Simulation summary

r²SCAN predicts that Sr2PdIn2 [C2/m] has a small-sphere absorption in water over the 400–700 nm range of 33 μm²/μm³ and a small-sphere absorption in water over the 700–1350 nm range of 5.7 μm²/μm³.
r²SCAN predicts that Y₃Zn₂Si₃ [Cmcm] has a small-sphere absorption in water over the 400–700 nm range of 15 μm²/μm³ and a small-sphere absorption in water over the 700–1350 nm range of 7.6 μm²/μm³.
r²SCAN predicts that ScPd7Si2 [I4/mmm] has a small-sphere absorption in water over the 400–700 nm range of 14 μm²/μm³ and a small-sphere absorption in water over the 700–1350 nm range of 5.6 μm²/μm³.
r²SCAN gives Hg [R-3m] a small-sphere absorption in water over the 400–700 nm range of 12 μm²/μm³ and a small-sphere absorption in water over the 700–1350 nm range of 10 μm²/μm³.
r²SCAN predicts that TbZn12 [I4/mmm] has a small-sphere absorption in water over the 400–700 nm range of 8.0 μm²/μm³ and a small-sphere absorption in water over the 700–1350 nm range of 3.9 μm²/μm³.
r²SCAN predicts that Sc₄NBrCl₄ [C2/m] has a small-sphere absorption in water over the 400–700 nm range of 29 μm²/μm³ and a small-sphere absorption in water over the 700–1350 nm range of 11 μm²/μm³.
r²SCAN gives Co₂Ni₉Zn [P4/mmm] a small-sphere absorption in water over the 400–700 nm range of 13 μm²/μm³ and a small-sphere absorption in water over the 700–1350 nm range of 3.3 μm²/μm³.
r²SCAN predicts that MgNi₂Zn₂ [P4/mbm] has a small-sphere absorption in water over the 400–700 nm range of 19 μm²/μm³ and a small-sphere absorption in water over the 700–1350 nm range of 5.3 μm²/μm³.
r²SCAN gives Sr₄Ag₃Ga [Pmm2] a small-sphere absorption in water over the 400–700 nm range of 41 μm²/μm³ and a small-sphere absorption in water over the 700–1350 nm range of 6.8 μm²/μm³.
r²SCAN gives Pd₂SnBi [Pbcm] a small-sphere absorption in water over the 400–700 nm range of 20 μm²/μm³ and a small-sphere absorption in water over the 700–1350 nm range of 3.0 μm²/μm³.
r²SCAN gives Ca₃Ag₈Bi [R3m] a small-sphere absorption in water over the 400–700 nm range of 24 μm²/μm³ and a small-sphere absorption in water over the 700–1350 nm range of 4.5 μm²/μm³.
r²SCAN gives BaZn₂Al₃ [P6/mmm] a small-sphere absorption in water over the 400–700 nm range of 12 μm²/μm³ and a small-sphere absorption in water over the 700–1350 nm range of 4.7 μm²/μm³.
r²SCAN gives YAuAl2 [Cmcm] a small-sphere absorption in water over the 400–700 nm range of 12 μm²/μm³ and a small-sphere absorption in water over the 700–1350 nm range of 3.8 μm²/μm³.
r²SCAN gives ZrRhCu2 [I4/mmm] a small-sphere absorption in water over the 400–700 nm range of 6.7 μm²/μm³ and a small-sphere absorption in water over the 700–1350 nm range of 4.5 μm²/μm³.
r²SCAN gives TiTaNb2 [P4/mmm] a small-sphere absorption in water over the 400–700 nm range of 16 μm²/μm³ and a small-sphere absorption in water over the 700–1350 nm range of 3.7 μm²/μm³.
r²SCAN gives HfPd [Pm-3m] a small-sphere absorption in water over the 400–700 nm range of 35 μm²/μm³ and a small-sphere absorption in water over the 700–1350 nm range of 4.6 μm²/μm³.
r²SCAN gives LaPd₂Au₃ [P6/mmm] a small-sphere absorption in water over the 400–700 nm range of 18 μm²/μm³ and a small-sphere absorption in water over the 700–1350 nm range of 5.1 μm²/μm³.
r²SCAN predicts that MgIn₉Bi₂ [P4/mmm] has a small-sphere absorption in water over the 400–700 nm range of 5.7 μm²/μm³ and a small-sphere absorption in water over the 700–1350 nm range of 1.4 μm²/μm³.
r²SCAN predicts that CaYS2 [P63/mmc] has a small-sphere absorption in water over the 400–700 nm range of 19 μm²/μm³ and a small-sphere absorption in water over the 700–1350 nm range of 29 μm²/μm³.
r²SCAN gives YNi2Ga2 [I4/mmm] a small-sphere absorption in water over the 400–700 nm range of 26 μm²/μm³ and a small-sphere absorption in water over the 700–1350 nm range of 6.0 μm²/μm³.
r²SCAN predicts that Sr2CuAu6Si [R-3m] has a small-sphere absorption in water over the 400–700 nm range of 25 μm²/μm³ and a small-sphere absorption in water over the 700–1350 nm range of 6.4 μm²/μm³.
r²SCAN predicts that Mg₂Au₄Al₃ [Cmce] has a small-sphere absorption in water over the 400–700 nm range of 17 μm²/μm³ and a small-sphere absorption in water over the 700–1350 nm range of 2.9 μm²/μm³.
r²SCAN gives BaNi₂Cu₃ [Cmcm] a small-sphere absorption in water over the 400–700 nm range of 19 μm²/μm³ and a small-sphere absorption in water over the 700–1350 nm range of 5.0 μm²/μm³.
r²SCAN gives CaRhAsF [P4/nmm] a small-sphere absorption in water over the 400–700 nm range of 13 μm²/μm³ and a small-sphere absorption in water over the 700–1350 nm range of 9.6 μm²/μm³.
r²SCAN predicts that RuIrGa₂ [P4/mmm] has a small-sphere absorption in water over the 400–700 nm range of 15 μm²/μm³ and a small-sphere absorption in water over the 700–1350 nm range of 11 μm²/μm³.
r²SCAN gives YAgGa₃ [I4mm] a small-sphere absorption in water over the 400–700 nm range of 10 μm²/μm³ and a small-sphere absorption in water over the 700–1350 nm range of 3.6 μm²/μm³.
r2SCAN+rVV10 predicts that WMoTeSeS₂ [P3m1] has a small-sphere absorption in water over the 400–700 nm range of 5.3 μm²/μm³ and a small-sphere absorption in water over the 700–1350 nm range of 0.99 μm²/μm³.
r²SCAN predicts that CaMg₂Au₄In [R3̄m] has a small-sphere absorption in water over the 400–700 nm range of 14 μm²/μm³ and a small-sphere absorption in water over the 700–1350 nm range of 3.2 μm²/μm³.
r²SCAN gives YSc₄Ga₅ [P4/mmm] a small-sphere absorption in water over the 400–700 nm range of 13 μm²/μm³ and a small-sphere absorption in water over the 700–1350 nm range of 3.5 μm²/μm³.
r²SCAN gives MgHfPt₄Zn₂ [P4/mmm] a small-sphere absorption in water over the 400–700 nm range of 18 μm²/μm³ and a small-sphere absorption in water over the 700–1350 nm range of 5.5 μm²/μm³.
r²SCAN gives Ca4CuZn [P4/mmm] a small-sphere absorption in water over the 400–700 nm range of 54 μm²/μm³ and a small-sphere absorption in water over the 700–1350 nm range of 6.4 μm²/μm³.
r²SCAN predicts that LaNiAl₃ [I4mm] has a small-sphere absorption in water over the 400–700 nm range of 15 μm²/μm³ and a small-sphere absorption in water over the 700–1350 nm range of 6.3 μm²/μm³.